DFT results

| Formula | Case | Theory | Remark | Adsorption energy (negative if bound) [eV] |
|---|---|---|---|---|
| H2S on a Ge(100)-(2×1) slab whose dimer atoms each carry one H | coverage 0.78 × 10¹⁴ cm⁻², molecular state | RPA+rSE@PBEsol//r2SCAN+rVV10 | not checked against measurements | -0.24 |